Simulation summary

C<sub>2</sub>H<sub>16</sub>N<sub>2</sub>Na<sub>4</sub>O<sub>16</sub>P<sub>4</sub>Zn (P-1) | r2SCAN+rVV10 | modulus of rigidity 25.1 GPa | Young's modulus (Y) 64.2 GPa | Poisson ratio (ν) 0.28 | density ρ 2.46 g/cm³ | bulk modulus 46.7 GPa | A^U 0.77